Relaxed structures from a DFT study of interstitial H near the interface of HfO2/SiO2 on Si(110)

They can include metastable forms and reference structures, such as a clean host or a free molecule. Learned potentials proposed many of the starting structures, and made any amorphous part.

A periodic cell (H5Hf34O130Si122, charge +1), relaxed in r2SCAN:
291
Lattice="10.8885 0 0 0 11.549 0 -0.6497 0.8591 35.8661" pbc="T T T"
Si 2.392 5.852 0.162
Si 8.008 5.997 0.242
Si 6.697 7.97 0.237
Si 2.535 9.865 0.245
Si 6.749 3.957 0.315
Si 1.175 7.909 0.311
Si 7.895 10.028 0.32
Si 2.573 2.133 0.446
Si 1.219 0.225 0.544
Si 6.489 0.367 0.509
Si 8.089 2.045 0.494
Si 1.095 3.94 0.516
Si 3.917 5.962 2.068
Si 5.345 4.069 2.248
Si 9.322 5.977 2.246
Si 5.294 7.907 2.164
Si 3.878 9.801 2.214
Si 10.711 7.912 2.269
Si 9.317 9.849 2.252
Si 5.171 0.206 2.387
Si 10.749 0.169 2.432
Si 9.422 2.098 2.397
Si 3.922 2.181 2.353
Si 10.681 4.054 2.423
Si 2.578 5.987 4.098
Si 6.606 7.892 4.142
Si 6.628 0.186 4.229
Si 7.971 2.12 4.238
Si 2.531 2.16 4.245
Si 6.648 4.073 4.206
Si 7.996 5.996 4.187
Si 1.176 7.891 4.196
Si 2.553 9.795 4.185
Si 7.98 9.808 4.194
Si 1.234 0.187 4.284
Si 1.194 4.089 4.285
Si 5.265 0.202 6.136
Si 10.708 0.196 6.141
Si 3.921 2.14 6.138
Si 5.273 4.067 6.117
Si 3.9 5.982 6.079
Si 9.346 5.991 6.122
Si 5.266 7.893 6.077
Si 10.727 7.896 6.138
Si 3.921 9.815 6.114
Si 9.346 9.814 6.128
Si 9.354 2.133 6.157
Si 10.709 4.071 6.199
Si 1.213 0.198 8.011
Si 6.624 4.059 8.048
Si 7.977 5.99 8.03
Si 6.596 7.893 8.01
Si 7.96 9.814 8.049
Si 6.617 0.209 8.057
Si 2.558 2.138 8.056
Si 7.985 2.136 8.084
Si 1.194 4.056 8.122
Si 2.564 5.969 8.053
Si 1.213 7.908 8.054
Si 2.57 9.826 8.055
Si 9.398 6.005 9.902
Si 5.231 7.889 9.931
Si 10.683 11.732 9.851
Si 3.877 2.149 10.007
Si 9.393 2.129 9.988
Si 5.296 4.038 9.996
Si 3.896 5.939 10.022
Si -0.151 7.927 9.967
Si 3.899 9.832 10.022
Si 9.333 9.822 9.965
Si 5.249 11.764 9.973
Si -0.178 4.081 10.054
Si 1.122 11.735 11.725
Si 2.349 2.181 11.834
Si 6.838 4.033 11.807
Si 8.079 6.007 11.803
Si 6.678 7.877 11.761
Si 1.228 7.885 11.883
Si 7.991 9.835 11.919
Si 6.643 11.787 11.857
Si 8.096 2.067 11.951
Si 2.525 5.95 11.984
Si 2.524 9.851 11.972
Si 1.01 4.081 12.114
Si 5.353 4.093 13.532
Si 5.13 0.454 13.619
Si 3.798 2.348 13.591
Si 5.364 7.99 13.661
Si -0.132 11.702 13.667
Si 4.045 5.999 13.799
Si 9.27 6.013 13.817
Si -0.108 7.823 13.783
Si 9.442 9.71 13.808
Si 4.098 9.922 13.764
Si 9.237 1.906 14.056
Si 10.44 4.009 14.147
O 1.233 11.793 14.659
H 5.829 0.8 14.87
H 8.28 6.219 14.912
O 6.377 8.274 14.935
O 3.248 2.779 15.127
O 5.605 3.937 15.207
O 0.785 7.949 15.2
O 8.234 1.429 15.34
O 3.481 5.475 15.298
O 8.737 9.426 15.305
O 3.855 9.691 15.397
O 0.245 4.233 15.662
Si 4.075 4.026 15.843
Si 7.244 9.195 15.916
O 6.744 10.749 16.087
Si 1.257 11.597 16.243
Si 7.519 0.558 16.497
O 0.328 10.272 16.532
Si 0.848 8.711 16.607
Si 3.427 9.938 16.91
H 9.519 11.064 16.925
O 2.696 11.392 16.923
O 0.506 1.247 16.962
Si -0.132 4.525 17.194
O 2.341 8.763 17.223
O 4.028 3.906 17.436
O 9.407 5.42 17.353
O 7.19 8.49 17.351
O 6.609 1.383 17.534
O 8.826 11.513 17.461
O -0.122 8.066 17.695
O 1.065 5.273 17.993
O 10.401 3.202 18.059
O 4.511 9.935 18.111
Si 0.475 1.966 18.396
O 7.048 5.891 18.632
Si 8.639 5.761 18.712
O 1.929 2.317 19.021
Si 6.529 1.807 19.116
O 8.97 7.331 19.202
Hf 6.841 7.928 19.186
O 7.316 3.174 19.326
Si 10.464 8.003 19.262
Hf 3.664 3.719 19.356
O -0.134 0.993 19.582
Si 1.261 5.553 19.601
Hf 9.131 11.115 19.586
O 5.019 2.041 19.735
O 4.768 7.906 19.663
Si 4.221 9.482 19.664
O 2.846 5.58 19.841
O 7.298 0.606 19.941
O 7.724 9.634 19.86
O 0.6 6.998 19.986
O 10.38 9.447 20
O 8.998 4.984 20.088
O 2.734 9.815 20.145
O 0.584 4.379 20.476
O 5.03 4.776 20.505
Hf 7.005 4.551 20.732
O 5.246 10.117 20.744
O 6.708 6.719 21.012
Hf 1.626 1.46 21.084
O 3.011 2.952 21.14
Hf 4.493 6.639 21.434
O 9.043 11.289 21.537
Hf 6.899 10.753 21.635
O 3.187 12.033 21.802
Hf 10.11 4.677 21.929
Hf 4.596 2.119 22.014
O 6.408 3.052 22.05
O 3.093 7.969 22.018
O 0.722 11.203 21.99
O 9.568 7.433 22.113
Hf 2.502 9.998 22.164
Hf 10.021 9.417 22.269
O 8.08 5.024 22.532
O 7.806 9.2 22.573
O 5.665 12.008 22.628
O 9.475 2.887 22.685
O 1.043 2.16 22.837
O 3.416 5.575 22.807
Hf 7.741 7.116 22.823
O 0.546 5.541 22.999
O 0.964 8.786 22.976
O 5.619 7.411 23.104
Hf 10.164 0.897 23.265
Hf 1.8 6.973 23.473
O 3.771 2.899 23.737
Hf 7.596 2.926 23.751
O 3.806 10.021 23.765
O 8.249 0.995 23.873
O 9.791 10.499 23.897
O 5.997 4.69 24.443
Hf 4.033 4.852 24.561
Hf 4.904 8.495 24.643
O 6.317 10.128 24.615
Hf 4.991 11.682 24.6
O 6.064 1.882 24.785
Hf 1.93 2.304 24.767
O 8.349 6.737 24.754
O 3.358 7.124 24.835
O 0.203 1.158 25.026
O 3.15 0.771 25.267
O 2.097 4.286 25.284
O 0.706 6.808 25.362
Hf 8.291 10.531 25.439
O 7.976 3.526 25.647
Hf 7.168 5.451 26.026
O 5.879 7.087 26.004
O 9.74 9.216 26.004
Hf 9.819 7.335 26.129
O 8.886 12.037 26.489
O 4.538 9.25 26.612
O 5.307 11.814 26.647
Hf 6.457 2.348 26.742
O 3.903 5.426 26.66
Hf 1.756 5.683 26.831
O 1.611 2.05 26.898
O 7.387 9.81 27.081
Hf -0.09 12.072 27.071
O 4.409 2.574 27.17
O 8.595 6.142 27.334
Hf 3.272 0.8 27.431
O 6.241 4.283 27.401
O 1.752 10.846 27.389
Hf 4.478 7.346 27.48
O 0.154 4.66 27.575
O 2.468 7.558 27.614
O -0.093 7.399 27.98
Hf 5.755 10.208 27.953
Hf 1.131 9.045 28.272
Hf 4.411 4.178 28.428
O 6.806 1.687 28.536
O -0.418 1.754 28.504
O 2.471 4.558 28.488
O -0.505 10.447 28.464
Hf 1.048 3.046 28.725
Hf 9.779 5.668 28.993
O 4.914 6.057 29.038
O 5.377 8.503 28.956
O 4.315 11.443 29.024
O 2.652 1.834 29.268
O 8.016 11.304 29.609
O 8.258 4.625 29.738
Si 9.475 10.626 29.808
Si 7.308 1.172 29.971
O 0.2 4.346 30.14
O 1.732 8.973 30.082
O 4.7 3.292 30.307
O 9.128 9.154 30.27
Hf 4.115 1.143 30.614
O 8.352 2.193 30.632
O 9.759 6.753 30.643
Hf 5.355 7.201 30.661
O 6.041 0.909 30.93
O -0.511 11.449 30.859
Si 8.175 3.742 31.084
O 7.224 7.488 31.075
Si 8.778 7.896 31.199
O 3.989 8.397 31.372
Si 2.394 8.474 31.496
O 0.417 2.292 31.602
Si 0.056 3.881 31.709
Si 5.192 4.033 31.718
O 4.812 5.577 31.722
O 6.789 3.896 31.891
O 1.803 7.015 31.879
Si -0.24 0.876 32.104
O 9.396 4.078 32.119
O 3.284 11.749 32.113
O 1.111 4.637 32.666
O 9.024 8.371 32.725
O 1.986 9.483 32.678
O 4.415 3.063 32.789
O 9.269 1.107 32.908
Si 2.266 11.008 33.133
O 0.844 11.763 33.083
Si 1.29 6.186 33.161
O -0.182 6.626 33.634
Si 9.587 7.692 34.06
Si 4.339 3.037 34.425
Si 8.955 1.149 34.485
O 2.273 6.41 34.452
O 2.739 10.945 34.692
O 8.412 6.901 34.841
O 8.13 2.489 34.896
O 2.794 3.054 34.898
O 5.103 4.393 34.913
H 5.138 8.807 34.917
O 8.178 11.325 34.884
O 5.02 1.671 34.985
O -0.628 8.838 34.983
O -0.511 1.263 35.204
H -0.504 4.628 35.245

A periodic cell (H5Hf34O130Si122, net moment 1 μB), relaxed in r2SCAN:
291
Lattice="10.8885 0 0 0 11.549 0 -0.6497 0.8591 35.8661" pbc="T T T"
Si 2.394 5.854 0.165
Si 2.539 9.867 0.246
Si 6.752 3.962 0.336
Si 8.013 6 0.263
Si 1.174 7.912 0.314
Si 6.702 7.974 0.255
Si 7.896 10.036 0.334
Si 6.489 0.376 0.519
Si 8.094 2.049 0.509
Si 2.578 2.137 0.459
Si 1.097 3.943 0.527
Si 1.224 0.228 0.556
Si 3.918 5.965 2.077
Si 5.297 7.91 2.18
Si 3.878 9.804 2.223
Si 5.347 4.071 2.265
Si 9.326 5.981 2.264
Si 10.716 7.917 2.278
Si 9.32 9.854 2.266
Si 5.173 0.209 2.398
Si 9.426 2.1 2.412
Si 3.923 2.183 2.369
Si 10.686 4.057 2.437
Si 10.757 0.172 2.45
Si 2.582 5.989 4.11
Si 6.629 0.189 4.244
Si 6.651 4.074 4.223
Si 7.999 5.999 4.205
Si 1.179 7.895 4.207
Si 6.607 7.896 4.161
Si 2.558 9.798 4.199
Si 7.984 9.812 4.21
Si 1.236 0.189 4.31
Si 7.976 2.121 4.256
Si 2.534 2.161 4.265
Si 1.196 4.091 4.301
Si 5.276 4.066 6.134
Si 3.904 5.984 6.092
Si 9.349 5.993 6.139
Si 5.27 7.897 6.099
Si 3.923 9.819 6.131
Si 9.348 9.816 6.147
Si 5.27 0.204 6.155
Si 10.714 0.198 6.173
Si 3.922 2.14 6.159
Si 9.357 2.133 6.179
Si 10.712 4.072 6.216
Si 10.73 7.9 6.15
Si 7.978 5.99 8.047
Si 6.598 7.896 8.035
Si 1.211 0.2 8.056
Si 6.621 0.211 8.079
Si 2.562 2.136 8.082
Si 7.993 2.135 8.11
Si 1.197 4.056 8.14
Si 6.629 4.056 8.062
Si 2.564 5.971 8.063
Si 1.216 7.911 8.065
Si 2.574 9.831 8.075
Si 7.965 9.816 8.071
Si 9.401 6.005 9.915
Si 10.688 11.736 9.911
Si 3.879 2.145 10.034
Si 9.393 2.133 10.025
Si 5.295 4.037 10.004
Si 3.903 5.935 10.024
Si -0.15 7.926 9.975
Si 5.231 7.89 9.957
Si 3.901 9.837 10.042
Si 9.339 9.824 9.987
Si 5.261 11.764 10
Si -0.173 4.081 10.073
Si 6.834 4.046 11.811
Si 8.084 6.014 11.815
Si 6.677 7.88 11.79
Si 1.104 11.722 11.808
Si 2.347 2.166 11.867
Si 1.252 7.866 11.867
Si 7.999 9.831 11.937
Si 6.657 11.794 11.888
Si 8.091 2.089 11.987
Si 2.541 5.936 11.982
Si 2.513 9.847 11.982
Si 1.018 4.077 12.129
Si 5.354 4.106 13.538
Si 5.132 0.448 13.638
Si 3.811 2.35 13.613
Si 5.358 8.008 13.69
Si 4.048 6.011 13.808
Si 9.289 6.028 13.82
Si -0.027 7.78 13.791
Si 9.462 9.623 13.807
Si 4.085 9.931 13.755
Si -0.158 11.754 13.835
Si 9.196 1.968 14.114
Si 10.448 4.026 14.159
O 1.311 11.849 14.676
H 5.806 0.702 14.914
H 8.305 6.253 14.915
O 6.31 8.326 14.99
O 3.266 2.791 15.143
H 9.899 11.253 15.065
O 5.616 3.964 15.209
O 0.886 7.816 15.191
O 8.749 9.207 15.242
O 3.482 5.484 15.302
O 8.203 1.56 15.4
O 3.847 9.717 15.383
O 0.274 4.245 15.66
Si 4.09 4.042 15.854
Si 7.279 9.208 15.927
O 6.923 10.791 16.061
Si 1.301 11.538 16.257
O 0.496 10.143 16.438
Si 7.632 0.608 16.612
Si 0.975 8.608 16.593
Si 3.474 9.91 16.923
O 0.54 1.161 17.005
O 2.735 11.355 16.975
Si -0.11 4.507 17.2
O 2.468 8.658 17.224
O 4.045 3.933 17.444
O 9.423 5.392 17.352
O 7.2 8.502 17.36
O 6.522 1.393 17.526
O 8.808 11.687 17.633
O -0.017 7.995 17.684
O 10.432 3.17 18.036
O 1.082 5.256 18.008
O 4.575 9.923 18.113
Si 0.495 1.931 18.399
O 7.066 5.889 18.637
Si 8.657 5.761 18.706
O 1.951 2.321 19.015
Si 6.518 1.798 19.106
O 9 7.335 19.162
Hf 6.868 7.94 19.189
Si 10.501 8.003 19.237
O 7.312 3.166 19.329
Hf 3.661 3.718 19.359
Hf 9.134 11.142 19.488
O -0.091 1.013 19.638
Si 1.268 5.548 19.615
O 4.789 7.902 19.67
Si 4.251 9.481 19.664
O 5.012 2.055 19.754
O 2.854 5.585 19.856
O 7.735 9.628 19.882
O 7.272 0.615 19.972
O 0.601 6.986 20.006
O 10.399 9.449 19.958
O 9.013 4.987 20.086
O 2.753 9.805 20.123
O 0.595 4.366 20.484
O 5.039 4.778 20.506
Hf 7.014 4.549 20.723
O 5.251 10.115 20.762
O 6.72 6.719 21.013
Hf 1.627 1.469 21.072
O 3.009 2.964 21.15
Hf 4.502 6.637 21.418
O 9.056 11.298 21.528
Hf 6.933 10.771 21.613
O 3.193 12.033 21.785
Hf 10.111 4.664 21.926
Hf 4.605 2.107 21.984
O 3.102 7.965 22.017
O 0.74 11.202 21.989
O 6.409 3.057 22.056
O 9.561 7.445 22.086
Hf 2.505 9.999 22.136
Hf 10.01 9.434 22.224
O 8.09 5.025 22.532
O 7.813 9.212 22.597
O 5.671 12.011 22.628
O 9.462 2.875 22.683
O 1.03 2.164 22.828
O 3.412 5.575 22.8
Hf 7.75 7.127 22.811
O 0.96 8.784 22.942
O 0.533 5.55 22.998
O 5.62 7.403 23.102
Hf 10.154 0.879 23.226
Hf 1.796 6.983 23.454
O 3.77 2.889 23.73
Hf 7.596 2.913 23.746
O 3.798 10.023 23.755
O 8.245 0.973 23.881
O 9.807 10.489 23.888
O 5.991 4.686 24.442
Hf 4.025 4.831 24.535
Hf 4.891 8.494 24.618
O 6.301 10.128 24.622
Hf 4.984 11.68 24.578
Hf 1.917 2.294 24.744
O 6.064 1.879 24.792
O 8.349 6.74 24.754
O 3.342 7.129 24.836
O 0.197 1.146 25.009
O 3.14 0.767 25.258
O 2.087 4.277 25.27
O 0.694 6.813 25.363
Hf 8.291 10.541 25.402
O 7.973 3.523 25.644
Hf 7.163 5.451 26.01
O 5.875 7.086 25.997
O 9.738 9.23 26.007
Hf 9.808 7.348 26.124
O 8.877 12.034 26.482
O 3.899 5.417 26.647
O 4.523 9.243 26.598
O 5.285 11.811 26.638
Hf 6.459 2.347 26.737
Hf 1.755 5.678 26.803
O 1.605 2.048 26.885
Hf -0.1 12.069 27.048
O 7.383 9.822 27.062
O 4.409 2.568 27.176
O 8.587 6.144 27.331
Hf 3.264 0.796 27.41
O 6.239 4.28 27.398
O 1.746 10.84 27.376
Hf 4.467 7.342 27.458
O 0.148 4.668 27.565
O 2.454 7.55 27.607
Hf 5.746 10.205 27.92
O -0.117 7.414 27.989
Hf 1.125 9.044 28.262
Hf 4.405 4.18 28.414
O 6.812 1.664 28.527
O -0.426 1.754 28.486
O 2.465 4.556 28.474
O -0.502 10.453 28.467
Hf 1.043 3.044 28.7
O 5.365 8.503 28.939
Hf 9.776 5.673 28.977
O 4.907 6.059 29.026
O 4.306 11.437 29.015
O 2.639 1.832 29.261
O 8.025 11.295 29.636
O 8.257 4.623 29.728
Si 9.49 10.631 29.816
Si 7.307 1.164 29.968
O 0.197 4.338 30.131
O 1.732 8.976 30.077
O 4.689 3.292 30.305
O 9.172 9.158 30.297
Hf 4.107 1.139 30.591
O 8.347 2.19 30.631
O 9.753 6.74 30.649
Hf 5.355 7.212 30.636
O 6.033 0.913 30.923
O -0.497 11.462 30.865
Si 8.173 3.742 31.073
O 7.223 7.51 31.052
Si 8.782 7.894 31.198
O 3.989 8.398 31.37
Si 2.394 8.481 31.488
O 0.421 2.299 31.624
Si 0.054 3.886 31.7
Si 5.189 4.04 31.708
O 4.819 5.586 31.708
O 6.787 3.897 31.882
O 1.798 7.027 31.884
Si -0.236 0.883 32.114
O 9.393 4.079 32.112
O 3.28 11.764 32.113
O 1.106 4.646 32.661
O 9.005 8.353 32.735
O 1.991 9.492 32.674
O 4.418 3.088 32.802
O 9.271 1.109 32.921
Si 2.269 11.016 33.132
O 0.843 11.766 33.099
Si 1.289 6.191 33.161
O -0.18 6.627 33.647
Si 9.583 7.688 34.068
Si 4.345 3.053 34.433
Si 8.956 1.154 34.496
O 2.273 6.41 34.455
O 2.743 10.947 34.694
O 8.131 2.494 34.91
O 2.8 3.065 34.913
O 5.106 4.405 34.934
O 8.418 6.896 34.864
H 5.144 8.809 34.934
O 8.179 11.331 34.897
O 5.026 1.686 34.994
O -0.632 8.84 34.988
O -0.514 1.269 35.224
H -0.501 4.627 35.257

A periodic cell (H5Hf34O130Si122, net moment 1 μB), relaxed in r2SCAN:
291
Lattice="10.8885 0 0 0 11.549 0 -0.6497 0.8591 35.8661" pbc="T T T"
Si 2.415 5.877 0.176
Si 6.769 3.985 0.323
Si 8.028 6.025 0.259
Si 1.194 7.932 0.319
Si 6.723 8.004 0.252
Si 2.553 9.89 0.258
Si 7.925 10.059 0.338
Si 6.518 0.396 0.523
Si 8.115 2.076 0.504
Si 2.599 2.161 0.467
Si 1.119 3.967 0.536
Si 1.242 0.257 0.553
Si 3.942 5.995 2.078
Si 5.319 7.939 2.176
Si 3.903 9.832 2.222
Si 5.369 4.099 2.253
Si 9.344 6.005 2.259
Si 10.732 7.94 2.277
Si 9.342 9.88 2.268
Si 5.198 0.237 2.399
Si 10.773 0.2 2.44
Si 9.443 2.128 2.408
Si 3.949 2.212 2.369
Si 10.704 4.083 2.441
Si 2.602 6.015 4.109
Si 6.65 0.214 4.246
Si 7.993 2.148 4.248
Si 6.669 4.102 4.214
Si 8.017 6.024 4.199
Si 1.199 7.92 4.203
Si 6.627 7.921 4.156
Si 2.576 9.823 4.192
Si 8.004 9.836 4.208
Si 1.259 0.219 4.293
Si 2.556 2.188 4.258
Si 1.217 4.118 4.302
Si 10.727 0.222 6.146
Si 5.289 4.088 6.121
Si 3.921 6.005 6.092
Si 9.367 6.015 6.131
Si 5.285 7.914 6.087
Si 10.744 7.918 6.142
Si 3.94 9.836 6.124
Si 9.373 9.842 6.139
Si 5.279 0.22 6.151
Si 3.941 2.163 6.153
Si 9.376 2.161 6.164
Si 10.728 4.095 6.213
Si 1.228 0.214 8.02
Si 7.989 6.003 8.031
Si 6.62 7.92 8.015
Si 6.629 0.222 8.07
Si 2.572 2.15 8.067
Si 8 2.144 8.085
Si 1.206 4.071 8.14
Si 6.639 4.072 8.05
Si 2.581 5.98 8.063
Si 1.225 7.917 8.061
Si 2.581 9.837 8.06
Si 7.984 9.832 8.053
Si 9.403 6.002 9.907
Si 5.247 7.899 9.928
Si 10.69 11.734 9.856
Si 9.397 2.125 9.994
Si 3.885 2.152 10.021
Si 5.295 4.041 9.99
Si 3.921 5.954 10.026
Si -0.148 7.92 9.968
Si 3.907 9.833 10.027
Si 9.348 9.823 9.972
Si 5.254 11.763 9.981
Si -0.176 4.075 10.067
Si 1.116 11.735 11.74
Si 2.354 2.176 11.849
Si 6.827 4.026 11.797
Si 8.064 5.998 11.793
Si 6.681 7.882 11.77
Si 8.09 2.069 11.94
Si 1.233 7.862 11.878
Si 8.023 9.822 11.936
Si 6.658 11.772 11.864
Si 2.548 5.941 11.971
Si 2.507 9.839 11.962
Si 1.014 4.081 12.121
Si 5.359 4.083 13.535
Si 5.135 0.429 13.616
Si 3.809 2.334 13.609
Si 5.351 7.987 13.662
Si 4.079 9.914 13.737
Si -0.154 11.737 13.675
Si 4.051 5.991 13.799
Si 9.253 5.994 13.8
Si -0.092 7.766 13.78
Si 9.489 9.694 13.833
Si 9.197 1.929 14.048
Si 10.43 3.992 14.109
O 1.194 0.38 14.696
H 5.824 0.697 14.895
H 8.27 6.198 14.905
O 6.332 8.316 14.958
O 3.266 2.762 15.156
O 5.622 3.936 15.218
O 0.829 7.744 15.197
O 3.489 5.465 15.307
O 8.729 9.394 15.294
O 8.185 1.462 15.354
O 3.815 9.728 15.381
O 0.258 4.215 15.632
Si 4.091 4.022 15.843
Si 7.255 9.191 15.922
O 6.785 10.737 16.206
Si 1.228 11.504 16.228
O 0.416 10.111 16.339
Si 7.463 0.614 16.518
Si 0.916 8.582 16.556
Si 3.416 9.913 16.905
O 2.647 11.354 16.968
H 9.662 0.497 17.143
O 0.35 0.999 17.093
Si -0.112 4.496 17.16
O 2.396 8.675 17.214
O 7.197 8.437 17.342
O 4.039 3.911 17.446
O 9.421 5.377 17.355
O 6.478 1.407 17.527
O 8.799 11.757 17.541
O -0.074 8.024 17.686
O 10.435 3.149 17.999
O 1.074 5.237 17.992
O 4.505 9.927 18.11
Si 0.462 1.912 18.428
O 7.054 5.85 18.638
Si 8.649 5.733 18.704
O 1.934 2.252 18.995
Si 6.484 1.791 19.113
O 8.972 7.31 19.18
Hf 6.836 7.894 19.161
Si 10.468 7.987 19.238
O 7.308 3.135 19.34
Hf 3.646 3.71 19.347
Si 1.249 5.533 19.598
Hf 9.083 11.1 19.571
O -0.169 1.021 19.664
O 4.763 7.888 19.656
Si 4.205 9.462 19.654
O 4.987 2.042 19.76
O 7.695 9.619 19.838
O 7.235 0.575 19.938
O 2.833 5.573 19.854
O 0.578 6.971 19.991
O 10.357 9.432 19.978
O 8.998 4.96 20.086
O 2.715 9.788 20.137
O 0.578 4.344 20.463
O 5.02 4.76 20.496
Hf 6.997 4.533 20.722
O 5.208 10.094 20.76
O 6.696 6.695 21.009
Hf 1.606 1.449 21.089
O 2.98 2.944 21.138
Hf 4.483 6.622 21.421
O 9.014 11.276 21.526
Hf 6.866 10.736 21.627
O 3.171 12.02 21.803
Hf 10.104 4.645 21.919
Hf 4.575 2.112 22.003
O 3.085 7.953 22.017
O 0.709 11.186 21.996
O 6.387 3.046 22.056
O 9.556 7.422 22.108
Hf 10.003 9.403 22.247
Hf 2.492 9.983 22.152
O 8.078 5.005 22.527
O 7.786 9.181 22.552
O 5.65 12.005 22.626
O 9.457 2.861 22.679
O 1.024 2.151 22.843
O 3.407 5.562 22.803
Hf 7.73 7.1 22.812
O 0.535 5.525 22.984
O 0.949 8.77 22.959
O 5.607 7.398 23.099
Hf 10.15 0.877 23.26
Hf 1.787 6.96 23.461
O 3.753 2.891 23.736
Hf 7.582 2.913 23.747
O 3.793 10.012 23.761
O 8.24 0.98 23.889
O 9.769 10.478 23.883
O 5.985 4.684 24.441
Hf 4.02 4.841 24.556
Hf 4.892 8.485 24.632
O 6.307 10.122 24.605
Hf 4.978 11.674 24.595
O 8.339 6.733 24.749
O 6.05 1.876 24.782
Hf 1.916 2.294 24.767
O 3.344 7.116 24.828
O 0.193 1.136 25.023
O 3.139 0.764 25.268
O 2.083 4.278 25.282
O 0.692 6.799 25.353
Hf 8.282 10.533 25.432
O 7.964 3.52 25.642
Hf 7.16 5.447 26.02
O 5.869 7.082 25.999
O 9.733 9.219 26.003
Hf 9.809 7.336 26.121
O 8.879 12.031 26.494
O 4.529 9.245 26.605
O 5.298 11.811 26.643
Hf 6.445 2.347 26.738
O 3.892 5.421 26.657
Hf 1.746 5.677 26.826
O 1.599 2.045 26.898
O 7.375 9.806 27.07
Hf -0.098 12.067 27.072
O 4.4 2.573 27.169
O 8.587 6.141 27.327
Hf 3.264 0.798 27.431
O 6.231 4.282 27.397
O 1.747 10.842 27.39
Hf 4.469 7.341 27.474
O 0.146 4.656 27.573
O 2.459 7.554 27.609
Hf 5.744 10.203 27.945
O -0.101 7.399 27.972
Hf 1.125 9.043 28.272
Hf 4.403 4.176 28.43
O 6.8 1.692 28.531
O -0.428 1.755 28.501
O 2.463 4.552 28.483
O -0.508 10.446 28.466
Hf 1.038 3.044 28.732
O 5.372 8.498 28.947
Hf 9.773 5.672 28.991
O 4.905 6.056 29.034
O 4.312 11.443 29.02
O 2.647 1.833 29.265
O 8.013 11.308 29.598
O 8.256 4.625 29.731
Si 9.47 10.63 29.81
Si 7.306 1.175 29.965
O 0.199 4.36 30.136
O 1.729 8.971 30.08
O 4.694 3.294 30.309
O 9.121 9.16 30.272
Hf 4.115 1.145 30.614
O 8.349 2.195 30.625
O 9.75 6.76 30.636
Hf 5.353 7.202 30.659
O 6.04 0.909 30.924
O -0.521 11.46 30.857
Si 8.175 3.744 31.08
O 7.22 7.496 31.076
Si 8.775 7.903 31.206
O 3.989 8.403 31.361
Si 2.394 8.477 31.497
O 0.42 2.303 31.578
Si 0.059 3.892 31.707
Si 5.19 4.036 31.723
O 4.812 5.581 31.716
O 6.789 3.901 31.882
O 1.808 7.017 31.878
Si -0.238 0.89 32.101
O 9.397 4.083 32.111
O 3.29 11.749 32.106
O 1.115 4.645 32.663
O 9.028 8.381 32.726
O 1.99 9.49 32.674
O 4.421 3.071 32.798
O 9.281 1.134 32.913
Si 2.272 11.015 33.136
O 0.854 11.774 33.064
Si 1.294 6.194 33.169
O -0.183 6.634 33.617
Si 9.601 7.709 34.066
Si 4.361 3.058 34.441
Si 8.984 1.181 34.499
O 2.277 6.428 34.451
O 2.745 10.962 34.689
O 8.428 6.925 34.849
O 8.159 2.522 34.902
O 2.816 3.083 34.91
O 5.133 4.415 34.906
H 5.171 8.843 34.925
O 8.213 11.356 34.899
O 5.045 1.693 34.993
O -0.595 8.855 34.97
O -0.469 1.299 35.19
H -0.472 4.657 35.257
